When CaGe3 (space group R-3m) is calculated with r2SCAN, the average volume of calcium atoms by Bader partitioning is 13.7 Å3 and the average volume of germanium atoms by Bader partitioning is 23.3 Å3. We ran r2SCAN on La<sub>3</sub>Au<sub>2</sub>Ge<sub>4</sub> (space group C2/m) and found that its average volume of lanthanum atoms by Bader partitioning is 22.8 Å3, its average volume of gold atoms by Bader partitioning is 26.7 Å3 and its average volume of germanium atoms by Bader partitioning is 23.4 Å3. When SrYAuTe<sub>2</sub>S (space group Cmcm) is calculated with r2SCAN+rVV10, the average volume of strontium atoms by Bader partitioning is 19.6 Å3, the average volume of yttrium atoms by Bader partitioning is 15.5 Å3, the average volume of gold atoms by Bader partitioning is 24.1 Å3, the average volume of tellurium atoms by Bader partitioning is 39.0 Å3 and the average volume of sulfur atoms by Bader partitioning is 25.8 Å3. We ran r2SCAN on Ti<sub>2</sub>VPt (space group Ama2) and found that its average volume of titanium atoms by Bader partitioning is 11.0 Å3, its average volume of vanadium atoms by Bader partitioning is 13.0 Å3 and its average volume of platinum atoms by Bader partitioning is 25.8 Å3.